Q: What does rev-vdW-DF2//r²SCAN+rVV10 give for PhSH adsorbed on amorphous SiO2 with 4.1 F per nm² (molecular adsorption, coverage 0.69 nm⁻²) (remark: not checked against measurements; one small patch, and a learned potential made the glass; the surface is metastable, as it has a lower form)?
A: The adsorption energy (negative if bound) is -0.60 eV.